Calculated properties

Calculations on Al2Ga2SSe5 (Cm) with PBE0 yield a calculated VBM–CBM gap of 2.02 eV.
With DFT-r2SCAN, we obtain for Li2MgCdP2 (P-4m2) an atomic volume of 18.4 Å3/atom.
Calculations on Ba2CdAs2 (Ibam) (cell parameters taken from Ba2MgAs2) with DFT-PBEsol (remark: doubtful) yield a directionally averaged hole effective mass (harmonic mean) of 0.328 m₀.
Calculations on La3LuBiSb3 (Amm2) (biaxially strained by +1.5% in the (001) plane) with DFT-HSE06 yield a calculated VBM–CBM gap of 0.00 eV.
Calculations on Na2Nb2Se3Te (P3m1) with DFT-r2SCAN yield a bulk elastic modulus of 63 GPa.
Calculations on Sr4Al5La (P4/mmm) with MACE-MPA-0 (machine-learned potential) yield a softest optical mode frequency at q = 0 (negative if unstable) of 49.11 1/cm.
Calculations on CaPAsO6 (P312) with DFT-HSE06 yield an atomic volume of 10.8 Å3/atom.
Calculations on BaLuCuNiO5 (P4mm) with PBEsol+DMFT yield a largest local d moment surviving at long times in the paramagnet of 1.031 μ_B, a highest instantaneous on-site magnetic moment of the d electrons of 1.527 μ_B and a quasiparticle mass renormalization of 3.343.